First-principles data

Compound & Space group & System & Functional & Remark & Result \\
\hline
tetragonal MnPd14Ag & #123 & neutral v_{Pd} center (site 2 of 5), 32 atoms/cell & PBEsol & - & DOS within ~0.4 eV of E_F 1.327 states/eV per atom; spin polarization near the Fermi level 2.88 %; net magnetic moment of the simulation cell (spin only) 11.72 μ_B; highest spin moment of any atom 4.024 μ_B \\
tetragonal CuAl2Se4 & #111 & neutral v_{Al} center, 28 atoms/cell & MS-PBEl & doubtful: the average over energy may be far from the value at the Fermi level itself, and can even change the other way & DOS within ~0.4 eV of E_F 0.433 states/eV per atom \\
hexagonal YNiZn4 & #187 & Cd_{Zn} center (6-fold site), 1 in every 24 substituted & r2SCAN & - & DOS within ~0.4 eV of E_F 0.512 states/eV per atom \\
monoclinic Ni2ZnSn4 & #12 & - & MGGAC & - & DOS within ~0.4 eV of E_F 0.342 states/eV per atom \\
trigonal Hf3Co2Zn3 & #157 & neutral N_{i} center, 24 atoms/cell & HSE12s & - & DOS within ~0.4 eV of E_F 0.442 states/eV per atom \\
1T-titanium(IV) telluride & - & - & vdW-DF3-opt1 & - & DOS within ~0.4 eV of E_F 0.532 states/eV per atom \\
trigonal In6P2As3Sb & #156 & N_{P} center (site 1 of 2), 1 in every 6 substituted & r²SCAN-L & - & DOS within ~0.4 eV of E_F 0.440 states/eV per atom \\
tetragonal Ti5Mn4Co & #123 & neutral v_{Ti} center (site 1 of 3), 40 atoms/cell & r²SCAN+rVV10 & doubtful & DOS within ~0.4 eV of E_F 0.742 states/eV per atom; spin polarization near the Fermi level -36.26 %; net magnetic moment of the simulation cell (spin only) 16.91 μ_B; highest spin moment of any atom 2.952 μ_B \\